DFT-PBE predicts that LaSe [No. 225] (on the lattice of LaSb) has a theoretical energy band gap of 0.00 eV. Experiment gives unstrained LaSe (NaCl type, Fm-3m) a band gap of 0 eV (a metal, no gap).
DFT-PBEsol gives BAlP2 [P-4m2] a theoretical energy band gap of 0.51 eV.
GW (G₀W₀@PBE) gives InP a theoretical energy band gap of 1.29 eV. Experiment gives InP (F-43m) a band gap of 1.34 eV (zinc blende, 300 K).
WC predicts that cuprite Cu2O (+1.5% biaxial strain in the (001) plane) has a theoretical energy band gap of 0.50 eV. In the lab, unstrained Cu2O (Pn-3m) shows a band gap of 2.17 eV (0 K, direct).